Computed values

monoclinic OsSbS [P2_1/c, No. 14] by vdW-DF3-opt2 => formation energy -0.28 eV per atom